Simulation summary

## YSc2Al6(10-10) in P6/mmm, 20.1 Å film
r2SCAN+SOC results
work function: 4.38 eV

## Cu2CdGeS3Se in Cm, Ag substituting for Cd, 1 in 4
hybrid DFT (HSE06) results
calculated largest energy gap near the Fermi level: 1.394 eV
calculated energy gap between occupied and unoccupied states: 0.000 eV

## Cd5ZnSTe5 in Pmm2, neutral missing tellurium atom (V(Te)) (site 2 of 5), 24-atom cell, from the pure elements
MACE-MPA-0 (machine-learned potential) results
formation energy: 2.46 eV

## Ti3Ta2NbRu6 in P4mm, neutral missing titanium atom (V(Ti)) (site 1 of 3), 24-atom cell
DFT (r2SCAN) results
density of states N(E) averaged over approximately EF ± 0.4 eV: 0.540 states/eV per atom

## Au8Sn in I4/mmm
MS-B86bl results
density of states N(E) averaged over approximately EF ± 0.4 eV: 0.332 states/eV per atom

## A15 Nb3Ge in Pm-3n, lithium incorporated on the niobium sublattice (Li(Nb)), 1 in 24
PET-OMat-S (machine-learned potential) results
substitutional energy: 0.85 eV

## Zr2VCN2 in P3m1, neutral missing nitrogen atom (Va(N)) (next to 6 Zr), 24-atom cell
DFT (r2SCAN) results
remark: doubtful
spin polarization near the Fermi level: 13.82 %
net spin magnetisation per cell: 0.259 μ_B
maximum local spin moment: 1.579 μ_B

## Pd2P(111) in Fm-3m, 19.6 Å film
DFT (PBEsol) results
density of states N(E) averaged over approximately EF ± 0.2 eV: 0.649 states/eV per atom

## Rb2PdH2(100) in I4/mmm, 10.6 Å film
DFT (r2SCAN) results
calculated band gap: 0.00 eV

## FeCo4Pd5PtCu in Pm
EAM (force field) results
Voigt–Reuss–Hill shear modulus: 58.85 GPa
Hill-averaged Young's modulus: 159.9 GPa
maximum zone-centre phonon frequency ω_max of the modelled cell: 256.6 cm⁻¹
excess enthalpy over a mechanical mixture of Pmm2 FeCo4Pt6Cu and Pmm2 FeCo4Pd6Cu: 1.046 meV per atom
Poisson's ratio νH in the Hill approximation: 0.358
longitudinal wave velocity of the polycrystalline aggregate: 4.838 km s⁻¹

## WPd2 in Immm, (100) surface, 5.5 Å film
rMS-RPBEl results
density of states N(E) averaged over approximately EF ± 0.2 eV: 0.505 states/eV per atom

## Ba4Sc3O10 in I4/mmm, neutral missing oxygen atom (V(O)) (site 2 of 4), 34-atom cell
hybrid DFT (HSE06) results
density of states N(E) averaged over approximately EF ± 0.4 eV: 0.701 states/eV per atom

## Ga5NP3As(11-20) in R3m, 3.8 Å film
DFT (r2SCAN) results
surface energy: 0.47 J/m2

## MgHfSn2 in R-3m
MS-PBEl results
density of states N(E) averaged over approximately EF ± 0.2 eV: 0.386 states/eV per atom
mean Fermi speed: 7.886 10⁵ m/s

## Ag6InSb in P4/mmm
rVV10 results
density of states N(E) averaged over approximately EF ± 0.4 eV: 0.282 states/eV per atom

## tetragonal BaO2(100), 20.8 Å film
DFT (r2SCAN) results
surface energy: 1.09 J/m2